Calculated properties

According to r²SCAN on r²SCAN+rVV10 geometries, a C atom (bonded to 3 H and C; one of 3 alike) of intact adsorbed Y(EtCp)3 on (101)-oriented α-cristobalite SiO2 with a single-silanol surface concentration of 4.9 × 10¹⁴ cm⁻² (surface coverage 0.61 nm⁻²) has a Bader effective charge of carbon in the ground state of -0.04 e, a Bader charge of C with the core hole (hole charge included) of -1.08 e, a Bader electrons gained by the adsorbate upon core-hole creation (overestimates the charge transfer) of 0.06 and an initial-state C 1s CLS range over like atoms (max − min) of 0.21 eV.

At the PBEsol ΔSCF on HSE06 geometries level, a Si atom (bonded to 3 Si at 2.35 to 2.49 Å; 2.1 Å from the defect's centre; 7.5 Å into the Si0.75Ge0.25 from the other interface) at a Si vacancy (charge 0; 7.6 Å into the Si0.75Ge0.25 from the interface) in a stack of pseudomorphic Si0.75Ge0.25 on Si(001) (remark: atoms' shifts narrowly missed their lab check; one small model of the interface; the frozen core made Si's shifts 12% too large in test molecules) shows a Si 2p binding energy shift referenced to the average in the interior of defect-free Si0.75Ge0.25 of -0.13 eV, a Si 2p initial-state shift with respect to the average binding energy in the interior of the Si0.75Ge0.25 without the defect of 0.29 eV and a final-state contribution to the Si 2p binding-energy shift relative to the mean line inside defect-free Si0.75Ge0.25 of -0.42 eV.

At the DFT-r2SCAN level, Sb solute atom at the [1-10]-axis Σ3 symmetric tilt CSL boundary on the (111) plane of bcc Mo (substitutional at the most open Mo site, one solute per 0.69 nm²) (remark: this method missed its lab check) shows a solute segregation energy, referenced to a substitutional site in bulk Mo (negative values favour segregation) of -1.19 eV.

According to DFT-HSE06, Ga on B's site beside an adatom of H in free-standing monolayer h-BN (remark: such sites, shapes and spins missed their lab check) has a Bader partial charge on the Ga atom, cell charge -1 of 1.60 e, a shortest H–Ga interatomic distance at charge -1 of 1.56 angstrom and a Bader partial charge on the H atom, cell charge -1 of -0.44 e.

At the HSE06 ΔSCF on r²SCAN geometries level, an In-on-P antisite defect in zinc-blende indium(III) phosphide (charge +4, atom: In with 3 P at 2.87 to 2.88 Å and 6 In at 3.07 to 3.57 Å, part of the defect) (remark: such values missed their lab check, which had only other elements; one k-point can split like atoms by about 0.3 eV) shows an In 3d core-level shift relative to the perfect crystal of 1.77 eV.

According to ωB97M-V//r²SCAN+rVV10, HCOOH adsorbed on hydroxylated wurtzite ZnO(0001), with 5.6 bridging OH per nm² (coverage 0.92 per nm², intact) (remark: not checked against measurements; the slab has an unscreened polarization field; at best metastable, as a reacted form is lower in r2SCAN+rVV10; a bond of the surface opens) has an adsorption energy, negative when adsorption is favourable of -1.36 eV.

At the DFT-r2SCAN level, the F-H complex (off-center substitutional F at the Ru site, interstitial H) in hexagonal Ru (ruthenium) (P6_3/mmc) (96-site supercell, 2.04 Å apart, sharing no host neighbours, F beside 4 Ru, H beside 3 Ru) shows a change in relaxation volume upon pair formation of -0.8 Å3, a max. displacement of a matrix atom of 0.07 angstrom, a net Bader charge of fluorine of -0.70 e, a shortest fluorine-ruthenium distance of 2.26 angstrom, an off-center displacement of F of 0.74 angstrom and a net Bader charge of hydrogen of -0.15 e.

At the DFT-r2SCAN level, an O atom (neighbours Zn at 2.05 Å (which has 4 O), In at 2.16 Å (5 O), In at 2.16 Å (5 O), In at 2.38 Å (6 O); 2.57 Å from the defect) at an O vacancy holding one H (charge -1; as H on metal; the missing O was bonded to 1 Ga and 2 Zn; nearest metals Zn at 1.6 Å, Ga at 1.6 Å, Zn at 2.6 Å, Zn at 2.7 Å and Zn at 3.4 Å) in amorphous In-Ga-Zn oxide (In:Ga:Zn = 2:1:1) (remark: such values missed their lab check; a learned potential made the glass; it may ionize in a larger cell; metals trap two of the electrons, and in HSE06 such forms are almost never as stable as charge +1) shows a nuclear quadrupole coupling constant C_Q of ¹⁷O of -1.06 MHz and an EFG tensor asymmetry of 0.68.